{"compound": "nitrided SiO2 on the polar faces of 4H-SiC", "system": "Si atom (bonded to 2 N at 1.79 to 1.82 Å and 2 C at 1.89 to 1.91 Å; 1.4 Å into the 4H-SiC from the interface at the C face (000-1) of 4H-SiC) in a stack", "method": "PBEsol ΔSCF on HSE06 geometries", "remark": "atoms' shifts narrowly missed their lab check; one small model of the interface; the frozen core made Si's shifts 12% too large in test molecules", "core-level Si 2p binding-energy shift (relative to the mean line inside the 4H-SiC) [eV]": 1.09, "initial-state part of the Si 2p shift (relative to the mean line inside the 4H-SiC) [eV]": 0.86, "final-state (screening) part of the Si 2p shift (relative to the mean line inside the 4H-SiC) [eV]": 0.23}
{"compound": "low-density amorphous InGaZnO4 (5.24 g/cm³)", "system": "In atom (bonded to 6 O at 2.07 to 2.64 Å), defect-free, quenched sample 3", "method": "HSE06 on r2SCAN geometries", "remark": "such values missed their lab check, which had only other elements; a learned potential made the glass", "quadrupole coupling C_Q of ¹¹⁵In [MHz]": 236}
{"compound": "reaction CuCl* + BH2* → Cu* + BH2Cl* on Cu(111)", "method": "rev-vdW-DF2", "remark": "the saddle is only one stage's, and another may be higher; DFT didn't follow the whole path", "Cu-Cl distance in the transition state (breaking bond) [Å]": 2.22, "Cl-B distance in the transition state (forming bond) [Å]": 2.64, "magnitude of the transition state's imaginary frequency (rigid slab) [cm-1]": 66, "net Bader charge on the adsorbate in the transition state [e]": -0.36, "zero-point correction to the forward barrier [eV]": 0.01}
{"compound": "extra Ga atom in PSG with P:Si = 1:8", "system": "charge 0, mean over cells' lowest sites", "method": "PBEsol on r2SCAN geometries", "remark": "not checked against measurements; the glass is a bond-switching model", "solution energy (against bulk Ga) [eV]": 2.28, "solution energy (against a free Ga atom) [eV]": -0.78}